According to PET-OMat-S (machine-learned potential), ordered SnS$_{0.8}$Se$_{0.2}$ [#87] has a formation energy of -0.42 eV/atom.
At the rev-vdW-DF2 level, ScSe$_5$ [#63] shows a formation energy of -0.63 eV/atom.
At the MS1 level, In$_2$NOSc$_6$ [#123] shows a formation energy of -1.36 eV/atom.
At the SevenNet-l3i5 (machine-learned potential) level, Co$_4$CuGa$_2$Ni [#166] shows a formation energy of -0.09 eV/atom.
According to GGA-PBEsol, AsAuP$_2$Ti$_4$ [#187] has a formation energy of -0.95 eV/atom.
According to GGA-PBEsol, C$_4$OSn$_5$ [#166] has a formation energy of 0.75 eV/atom.
According to GGA-PBEsol, Ca4Ag3Ge [R-3m] has a formation energy of -0.40 eV/atom.
According to SevenNet-0 (machine-learned potential), Ruddlesden-Popper distrontium titanate has a formation energy of -3.09 eV/atom. Experimentally, it has a formation enthalpy of -2287.4 kJ/mol (298 K).
According to r²SCAN, FeNb$_2$Ni$_9$ [#123] has a formation energy of -0.15 eV/atom.
According to PET-OMat-S (machine-learned potential), Al$_4$As$_3$Ga$_4$N$_5$ [#156] has a formation energy of -0.47 eV/atom.
At the DFT-LDA level, ordered Ba$_{1.5}$Ca$_{0.5}$GeO$_4$ [#164] (remark: doubtful: it includes the strain energy of another functional's geometry) shows a formation energy of -2.82 eV/atom.
According to PET-MAD-S 1.6 (machine-learned potential), ordered Ga$_{0.8}$Al$_{0.2}$Sb [#8] has a formation energy of -0.24 eV/atom.
According to r²SCAN, GePdPt [#186] has a formation energy of -0.48 eV/atom.
At the GGA-PBEsol level, ordered Zr$_{0.5}$Hf$_{0.5}$N [#156] shows a formation energy of -1.98 eV/atom.
At the r²SCAN level, AgCu$_3$Pd$_5$ [#119] shows a formation energy of 0.23 eV/atom.
According to GGA-PBEsol, Cu$_2$Ni$_2$O$_6$Te [#12] has a formation energy of -0.65 eV/atom.
According to GGA-PBEsol, zinc antimonate [#162] has a formation energy of -1.47 eV/atom.
At the PET-MAD-S 1.6 (machine-learned potential) level, GaAl3BP5 [R3m] shows a formation energy of -0.47 eV/atom.
According to DFT-LDA, CaTaNO2 [I4/mcm] has a formation energy of -3.00 eV/atom.
According to r²SCAN+rVV10, HfNb$_2$O$_9$Pb$_3$ [#164] has a formation energy of -2.40 eV/atom.
According to PET-OMat-S+D3(BJ) (machine-learned potential), Y2InGaAl3P7 [Cm] has a formation energy of -0.56 eV/atom.
At the OFR2 level, Cu$_3$LaSb$_2$ [#164] (remark: doubtful: it includes the strain energy of another functional's geometry) shows a formation energy of -0.41 eV/atom.
At the MS1 level, Cd$_3$PbS$_4$ [#221] shows a formation energy of -0.44 eV/atom.
According to DFT-LDA, InNaSnTe$_4$ [#82] (remark: doubtful: it includes the strain energy of another functional's geometry) has a formation energy of -0.30 eV/atom.